Compound  Space group  System  Method  Remark  Result  experimental value
Cs3KRb2Au3Br3  Cm  -  HSE06  -  computed smallest direct gap 3.419 eV  -
CsHO  Cmc21  -  r2SCAN+D3(BJ)  -  lowest optical phonon at the zone centre (negative if imaginary) 56.69 cm⁻¹; mean electronic relative permittivity 2.812; long-wavelength refractive index (mean over directions) 1.677  -
TiNi5  Cmmm  under uniaxial strain of -2% in the [001] direction  PBEsol  -  lowest optical phonon at the zone centre (negative if imaginary) 176.4 cm⁻¹  -
AlBP2  R3m  1.5 GPa  N12-SX  -  computed smallest direct gap 2.601 eV  -
LaLuCu2O2S2  P4mm  -  MACE-MPA-0+D3(BJ) (machine-learned potential)  -  volume 15 Å³/atom  -
Ba2SrAl2MoO9  P-3m1  -  PBEsol  -  mean electron effective mass 1.14 m_e  -
YTiRuAg  P4mm  -  PET-MAD-S 1.6 (machine-learned potential)  -  volume 19 Å³/atom  -
ZnTe  P6422  under uniaxial strain of -0.8% in the [1-100] direction  HSEsol  -  computed smallest direct gap 1.292 eV  unstrained ZnTe (F-43m): band gap 2.26 eV (bulk)
ordered PbSnTe0.5S0.5Se  Pm  -  HISS  -  computed band gap 0.3 eV  -
LaNiGa3  I4mm  -  r2SCAN  -  volume 19 Å³/atom  -
Ba2STe  R-3m  -  WC  -  computed smallest direct gap 1.845 eV  -
ordered In0.25Al0.75Sb0.5P0.5  P3m1  -  r2SCAN  -  volume 26 Å³/atom  -
ZnB2O4  C2/c  -  PBEsol  -  lowest optical phonon at the zone centre (negative if imaginary) 127.8 cm⁻¹  -
Fr2NaGaClF5  I4mm  -  r2SCAN  -  volume 20 Å³/atom  -
RbKTl2Cl4  P2/m  -  LDA  -  shear modulus (Hill average) 9.88 GPa; Young's modulus (Hill average) 26.27 GPa; Poisson's ratio (Hill average) 0.330; longitudinal speed of sound in a polycrystal 2.909 km/s; transverse speed of sound in a polycrystal 1.466 km/s; elastic Debye temperature 156.7 K  -
zircon-type ScVO4  I41/amd  -  PET-OMAD-S (machine-learned potential)  -  shear modulus (Hill average) 43.62 GPa; Young's modulus (Hill average) 119.5 GPa; elastic constant C11 256.7 GPa; elastic constant C12 77.52 GPa; elastic constant C13 103.0 GPa; elastic constant C33 300.4 GPa  -
ordered SnSe0.75Te0.25  R-3m  +0.75% biaxial strain parallel to (0001)  r2SCAN  -  volume 29 Å³/atom  -
SrO2  Immm  under uniaxial strain of +2% in the [100] direction  PBEsol  -  computed smallest direct gap 2.219 eV  -
Ba2MoCuN  P4/mmm  -  vdW-DF-cx  -  density of states within about 0.2 eV of the Fermi level 0.732 states/eV per atom; spin polarisation near the Fermi level -36.66 %; largest spin moment on one atom 1.453 μB  -
Be4Te3O  P-43m  -  MACE-MPA-0 (machine-learned potential)  -  bulk modulus 89 GPa  -
CaSiN2  I-42d  -  PBEsol  -  elastic constant C13 109.7 GPa; elastic constant C33 133.5 GPa; elastic constant C44 111.1 GPa; Poisson's ratio (Hill average) 0.269; longitudinal speed of sound in a polycrystal 8.586 km/s; transverse speed of sound in a polycrystal 4.829 km/s  -
HfMo2VC4  I4/mmm  -  PET-MAD-S 1.6 (machine-learned potential)  -  formation energy -0.3 eV/atom  -
TiMo4  R-3m  -  PET-OMat-S (machine-learned potential)  without LO-TO splitting  highest zone-center phonon frequency 270 cm-1  -
AuAgZn2  Fm-3m  -  r2SCAN-L  doubtful: it includes the strain energy of another functional's geometry  formation energy -0.1 eV/atom  -
Hf3As4  I-43d  -  r2SCAN+SOC  -  volume 19 Å³/atom  -
HfSnS4  P3m1  -  rVV10  without LO-TO splitting  highest zone-center phonon frequency 334 cm-1  -
V4In2CO  P-3m1  -  PBEsol  without LO-TO splitting  highest zone-center phonon frequency 693 cm-1  -
Al2PAsO8  Cmmm  under +3.6% shear between [001] and [100]  HSE06  -  mean distance to the nearest neighbour 1.741 Å; shortest distance from P to its first shell of neighbours 1.686 Å; longest distance from P to its first shell of neighbours 1.734 Å  -
Li2Ga  Cmcm  +2% uniaxial strain along [010]  LDA (VWN)  -  density of states within about 0.2 eV of the Fermi level 0.241 states/eV per atom  -
ordered MgSiP1.5Sb0.5  C2  -  SevenNet-l3i5 (machine-learned potential)  -  formation energy -0.3 eV/atom  -
hexagonal La2O3  -  uniaxial strain ∥ [11-20]: +3%, transverse dimensions constant  r2SCAN  -  energy relative to the unstrained cell 9.263 meV/atom; uniaxial stress, positive in tension 5.827 GPa  -
N3Cl  Cmc21  at 4 GPa  r2SCAN+D3(BJ)  -  volume 14 Å³/atom  -